Computed values

indium zinc oxide (amorphous, 1 In per 3 Zn), In atom (with a share of the trapped electrons; neighbours O at 2.15, 2.18, 2.33 and 2.50 Å; H at 2.40 Å; nearest metal Zn at 2.94 Å; 1.75 Å from the defect) at an O vacancy holding one H (charge -1; as H on metal; the missing O was bonded to 1 In and 3 Zn; nearest metals In at 1.7 Å, Zn at 1.9 Å, Zn at 2.0 Å, Zn at 2.2 Å and Zn at 3.1 Å) | DFT-r2SCAN (remark: a learned potential made the glass; it may ionize in a larger cell; metals trap two of the electrons, and in HSE06 such forms are almost never as stable as charge +1) | gain of s electrons in the atom's sphere (relative to the same atom without the defect) 0.12